Computed values

At the HSE06 level, KCrH₂F₆ (C2/c) shows a sizes of the largest moments within atomic spheres (Cr) of 2.40 μB. According to HSE06, Li2TiOsO6 (R3) has a sizes of the largest moments within atomic spheres (Os) of 0.84 μB and a sizes of the largest moments within atomic spheres (O) of 0.10 μB.